DFT results

formula  space group  case  theory  result
GeSi8C  R3m  at 16 GPa  DFT-r2SCAN  lowest optical phonon at the zone centre (negative if imaginary) 63.29 cm⁻¹
LaYGaSi  Amm2  -  DFT-PBEsol  lowest optical phonon at the zone centre (negative if imaginary) 117.3 cm⁻¹; electron-phonon coupling constant λ 0.431; electrons' mean free path at 300 K 3.220 nm
In7As2Sb5  R3m  -  DFT-r2SCAN  lowest optical phonon at the zone centre (negative if imaginary) 21.36 cm⁻¹
NiAu4Cu  P4/mmm  -  DFT-r2SCAN  lowest optical phonon at the zone centre (negative if imaginary) 47.77 cm⁻¹
B2PAs  P-4m2  at 4 GPa  DFT-r2SCAN  lowest optical phonon at the zone centre (negative if imaginary) 261.1 cm⁻¹; mean lattice thermal conductivity at 300 K 473.6 W/(m K); lattice thermal conductivity across the c axis at 300 K 506.5 W/(m K); lattice thermal conductivity along the c axis at 300 K 407.8 W/(m K); mean lattice thermal conductivity at 300 K with a single isotope of each element 509.7 W/(m K)
CsSbCl6  R-3  -  DFT-r2SCAN  lowest optical phonon at the zone centre (negative if imaginary) 39.95 cm⁻¹; mean electronic relative permittivity 2.880; long-wavelength refractive index (mean over directions) 1.697; birefringence (extraordinary less ordinary index) 0.025
ZnInGaZrN4  Pm  -  DFT-HSE06  lowest optical phonon at the zone centre (negative if imaginary) 102.9 cm⁻¹
KCuTe  P63/mmc  -  DFT-r2SCAN  lowest optical phonon at the zone centre (negative if imaginary) 50.31 cm⁻¹; mean lattice thermal conductivity at 300 K 3.002 W/(m K); lattice thermal conductivity across the c axis at 300 K 3.960 W/(m K); lattice thermal conductivity along the c axis at 300 K 1.086 W/(m K); mean lattice thermal conductivity at 300 K with a single isotope of each element 3.048 W/(m K)